Simulation summary

We ran DFT-r2SCAN on vacancy-compensated antipolar Pbca-Hf<sub>0.5</sub>Zr<sub>0.5</sub>O<sub>2</sub> (6.25 cation% La, 3.12 cation% Ge, 1.56% of O sites vacant) (stress-free, one quasi-random Zr15Hf14La2GeO63 cell) (remark: not checked against measurements) and found that its smallest pseudocubic lattice constant is 5.055 angstrom, its pseudocubic lattice parameter b<sub>pc</sub>, with a<sub>pc</sub> ≤ b<sub>pc</sub> ≤ c<sub>pc</sub> is 5.116 angstrom and its length of the longest pseudocubic cell edge is 5.259 angstrom. When the CoSi(100) slab with one H atom substituted at the Si site 0.6 Å below its Co/Si-terminated surface (H sits at the side of the vacancy, whose formation is included) is calculated with rev-vdW-DF2 (remark: this method missed its lab check on pure metals), the impurity segregation energy, E(this site) − E(same site type 4.4 Å deep) is -0.12 eV. We ran RPBE//rev-vdW-DF2 on SiH<sub>3</sub>OCH(CH<sub>2</sub>N(CH<sub>3</sub>)<sub>2</sub>)(CH<sub>3</sub>)* → dmap* + SiH<sub>3</sub>* on Cu(111) (dmap: 1-dimethylamino-2-propoxide) (remark: not checked against measurements) and found that its reaction energy with each species adsorbed separately is 0.78 eV. We ran DFT-HSE06 on the Li-vacancy pair (Li<sub>Zn</sub>–V<sub>In</sub>) in IGZO (InGaZnO<sub>4</sub>) in P2/m, #10 (with its cations ordered, in its lowest form at each charge) (remark: the pair may not be bound; the supercell may bias an open shell's anisotropy; not checked against measurements) and found that its lowest principal value of the defect elastic dipole, q = -3, Fermi energy at the valence-band maximum (expansion positive) is -3.8 eV, its median eigenvalue of P<sub>ij</sub> for q = -3 and E<sub>F</sub> = E<sub>v</sub> (positive = lattice expansion) is 0.9 eV and its most positive principal value of the elastic dipole tensor for charge state -3, Fermi level pinned at the VBM (positive for an expansive defect) is 3.9 eV. When barium-doped HfO<sub>2</sub>, monoclinic P21/c polymorph, 6.25% cation-site substitution, 3.12% of O sites vacant as compensation (clamped to the polar phase's (001) plane at 0% biaxial strain, in its own lowest orientation, one quasi-random Hf30Ba2O62 cell) is calculated with r²SCAN+rVV10, the mean Bader net atomic charge on barium is 1.53 e, the mean Bader net atomic charge on hafnium is 2.71 e and the mean Bader net atomic charge on oxygen is -1.36 e. When tungsten disilicide (WSi<sub>2</sub>) in I4/mmm, #139 (C11b structure, in uniaxial strain normal to (110), lateral lattice held) is calculated with DFT-r2SCAN (remark: not checked against measurements; in r2SCAN an instability sets in before the peak), the ideal strength with lateral strains fixed at zero (first peak in true stress) is 43.0 GPa, the critical engineering strain ε<sub>c</sub> at peak tensile stress is 21 % and the ratio of theoretical strength to longitudinal modulus is 0.085. When the first intermediate in the aqueous cleavage of the Si-Ge bond of Si(GeH3)2(OH)-GeH3 (a cluster model of SiGe) by water (3 further explicit waters, in pure water, associative path; at this point: adduct) is calculated with ωB97M-V/SMD//B3LYP-D4, the Si–Ge(leaving group) Wiberg bond index is 0.67, the intrinsic atomic orbital (IAO) charge on the Si center is 0.88 e and the IAO partial charge of the leaving germanium atom is -0.06 e. We ran DFT-PBEsol on randomly placed interstitial H atoms in ruthenium (Ru) in P6<sub>3</sub>/mmc, #194 (12.0 per 100 lattice sites) and found that its shortest H–H distance is 2.17 angstrom, its shortest H–Ru distance is 1.88 angstrom and its shortest Ru–Ru distance is 2.57 angstrom. We ran r²SCAN-D4//ωB97X-D3(BJ) on the gas-phase dissociative ionization e⁻ + In(EtCp)Me2 → InMe2⁺ + EtCp + 2 e⁻ (remark: not checked against measurements) and found that its thermochemical threshold at 0 K is 8.26 eV. We ran optB88-vdW//rev-vdW-DF2 on the reaction WO2Cl2* + SiH3* → WO2Cl* + SiH3Cl* on W(110) (remark: this method puts whole depositions too far uphill; a pose with a barely broken bond is lower) and found that its reaction energy with each species adsorbed separately is 0.20 eV. We ran r²SCAN with semicore states on an In atom (bonded to 5 O at 2.05 to 2.25 Å) in a-InGaZnO (In:Ga:Zn = 1:3:6) (defect-free, quenched sample 2) (remark: such values missed their lab check, which had only other elements; a learned potential made the glass; the sign means little, as η is near 1) and found that its ¹¹⁵In nuclear quadrupole coupling constant (C_Q) is 197 MHz. When the decomposition of surface-bound Co(CO)(NO) to surface-bound Co(CO) and NO on silicon-terminated CoSi<sub>2</sub>(111) is calculated with harmonic transition-state theory on rev-vdW-DF2 (remark: this method missed its lab check on barriers; the saddle has no imaginary mode on a rigid slab), the log10 k<sub>fwd</sub> (s⁻¹) at 200 °C is 8.0, the log10 k<sub>fwd</sub> (s⁻¹) at 300 °C is 8.9, the log10 k<sub>fwd</sub> (s⁻¹) at 400 °C is 9.6 and the log₁₀(k_−1/s⁻¹), reverse step, per site with θ = 1 for each reacting adsorbate, T = 300 °C is 7.7. When one He atom on free-standing monolayer 1T-HfS2 with one S vacancy in the upper face (at the transition state for passing through) is calculated with r²SCAN+rVV10, the displacement of the most displaced sheet atom is 0.27 angstrom, the substrate deformation energy is 0.44 eV and the total spin magnetic moment is 0.00 Bohr magnetons. When a single gas-phase pair of neutral Ge and Re atoms (lowest electronic state found, classical scattering by the repulsive part of the potential, by centre-of-mass energy) is calculated with scalar-relativistic r²SCAN (remark: not checked against measurements), the momentum-transfer cross section at 100 eV is 4.61 Å², the momentum-transfer cross section at 300 eV is 2.95 Å², the momentum-transfer cross section at 1000 eV is 1.67 Å² and the momentum-transfer cross section at 3000 eV is 0.945 Å². When the etch step (*Ge)2(*SiH)GeH + O(g) → (*Ge)2(*SiH)Ge• + OH(g) (O• taking H) on (100)-oriented Si<sub>0.5</sub>Ge<sub>0.5</sub> with a 2×1 surface whose dimer atoms each carry one H (1.22 nm² cell) is calculated with rev-vdW-DF2//r²SCAN+rVV10 (remark: r2SCAN+rVV10 missed its lab check on barriers; a spin crossing wasn't calculated; a structure isn't fully relaxed; no saddle was found; one random arrangement of the alloy; other bonds change too; semilocal DFT tends to lower or remove radicals' barriers), the maximum energy increase from any state to any later state along the reaction path, counting desorption is 2.50 eV. When a Si interstitial (Si<sub>i</sub>) in silicon (Si) (charge +1, spin 1/2, about C3v symmetry, nucleus: Si with 5 Si at 2.35 to 2.52 Å, 2.52 Å from the atom with the most spin, mean of 3 alike) is calculated with DFT-HSE06 (remark: this charge is never the stable one; the isotropic part lacks core polarization), the ²⁹Si isotropic hf coupling (A<sub>xx</sub> + A<sub>yy</sub> + A<sub>zz</sub>)/3 is -3.35 MHz and the axial spin-dipolar term b of the ²⁹Si A-tensor (A∥ = a<sub>iso</sub> + 2b) is -0.65 MHz.